Calculated properties

compound  symmetry  case  functional  result
cubic AlBa₂SbO₆(311)  Fm3̄m  top layer half a layer of Sb, then BaO₃, from the bulk band edges  HSE06  electron affinity 2.85 eV
monoclinic Au₄Pd(001)  C2/m  top layer Au, then Au and Pd  r2SCAN  tensile surface stress averaged over directions 1.9 N/m
Cd3BeTe4  P-43m  Be vacancy  HSE06  transition level above valence band (+2/0) 0.27 eV; transition level below conduction band (+2/0) 1.83 eV; transition level above valence band (0/-1) 0.43 eV; transition level below conduction band (0/-1) 1.67 eV; transition level above valence band (-1/-2) 0.48 eV; transition level below conduction band (-1/-2) 1.62 eV
baddeleyite (zirconium dioxide)  -  germanium at the zirconium position complexed with titanium at the zirconium position (GeZr–TiZr)  HSE06  binding energy (positive if they attract) (Fermi level at mid-gap) 0.22 eV; binding energy (positive if they attract) (Fermi level at the conduction band's bottom) -0.24 eV; binding energy (positive if they attract) (between neutral defects) 0.22 eV